Simulation summary

Crystal	Space group	Case	Functional	Remark	Result
La2BiTe	I41/amd	-	DFT (r2SCAN)	-	formation energy -1.60 eV/atom
La$_{3}$O$_{10}$ReTa	Cm, no. 8	-	DFT (r2SCAN)	-	bulk modulus 108 GPa
AgKS$_{4}$Y$_{2}$	Cmcm, no. 63	-	r2SCAN+rVV10, without spin-orbit coupling, over all directions	-	electron effective mass 0.81 m_e
NbW4	C2/m	(40-1) surface	DFT (r2SCAN)	-	adsorption energy of whole H2O in r2SCAN -0.82 eV
WC-type NNb	-	$\mathrm{O_{i}}$	DFT (r2SCAN)	-	binding energy of one added O atom -0.08 eV; volume that one added O atom takes up 10.3 Å³; change of the cell's net moment with one O atom added 0.00 μB
B$_{3}$Mn$_{5}$	I4/mcm, no. 140	(100) facet	DFT (r2SCAN)	on the MnB side of (100), O next to Mn, H to B	barrier to splitting adsorbed H2O in r2SCAN 0.38 eV; transition-state energy for splitting H2O in r2SCAN -0.437 eV
O$_{24}$Sc$_{7}$V$_{9}$	P1, no. 1	neutral $\mathrm{v_{V}}$	r2SCAN+U	-	change of the net moment by a vacancy -5 μB
Bi$_{4}$S$_{3}$Te$_{3}$	R$\bar{3}$m, no. 166	-	r2SCAN+rVV10	-	formation energy -0.35 eV/atom
As$_{4}$CdIn$_{4}$Se	R3m, no. 160	-	HSE06+D3	-	magnetic moment 0.00 μB/atom
BiScS2	C2/c	-	r2SCAN+rVV10	-	bulk modulus 68 GPa
O$_{4}$SnV	Cmmm, no. 65	-	r2SCAN+U (on a learned potential's structures, which DFT didn't relax again where its forces were small, with any size correction from that potential's own relaxations)	here with no correction for the supercell's size	migration barrier for interstitial Cu along the easiest path 0.212 eV
MgZr2O5	Cmcm	-	DFT (r2SCAN)	-	formation energy -3.51 eV/atom